Calculated properties

Within r²SCAN+rVV10, the β′-NbRu(101)/2H-AgAlO₂(101̄0) interface (remark: this method failed a lab check: work of separation) is found to have a work of separation W_sep of 2.30 J m-2.
cubic ZnS(100) covered by orthorhombic Ca₂Sn(001) was studied in r²SCAN+rVV10 with HSE06 band edges, where its valence band offset E_v(Ca₂Sn) − E_v(ZnS) equals 2.51 eV and its conduction band offset E_c(Ca₂Sn) − E_c(ZnS) equals -0.51 eV.
cubic InAs(100) covered by hexagonal YCuO₂(112̄2) was studied in r²SCAN+rVV10 with HSE06 band edges, where its valence band offset E_v(YCuO₂) − E_v(InAs) equals -1.73 eV and its conduction band offset E_c(YCuO₂) − E_c(InAs) equals 1.91 eV.
Within r²SCAN+rVV10, Pbca HfO2(010) on I4/mmm WSi2(001) (remark: this method missed its lab check) is found to have a static ε_zz of the film (z along the normal) of 22.6.